Simulation summary

Compound	Space group	measured	Theory	Result
rocksalt MgSe	-	MgSe (zinc blende, F-43m): band gap 4.05 eV (300 K)	HSE06	calculated lowest direct bandgap 3.52 eV
NaMgScTeSe2	R3m	-	HSE06	calculated lowest direct bandgap 2.31 eV
MgGe4Se5	#160	-	HSE06	calculated lowest direct bandgap 0.64 eV
Y2VO4(AsO4)	I-4m2	-	HSE06	calculated lowest direct bandgap 5.06 eV; calculated E_g^SOC 5.06 eV